* CaSn₃(P₂O₇)₂ in P2₁/c: r2SCAN meta-GGA volume 14.2 Å³ per atom
* Co₃Pd₄ in C2/m: r2SCAN meta-GGA volume 13.5 Å³ per atom
* Ti4Nb4Rh in I4/mmm: r2SCAN meta-GGA volume 16.8 Å³ per atom
* Sr2Pt7ZnP3 in I-4m2: r2SCAN meta-GGA volume 17.3 Å³ per atom
* LiAgZrF₆ in P-31c: r2SCAN meta-GGA volume 14.2 Å³ per atom
* La₂ZnIn₃ in Cm: r2SCAN meta-GGA volume 26.9 Å³ per atom
* BaCu₂MnCl₈ in C2/m: r2SCAN+U+rVV10 volume 25.4 Å³ per atom
* YPSe₂S₂ in P-1: r2SCAN+rVV10 volume 25.8 Å³ per atom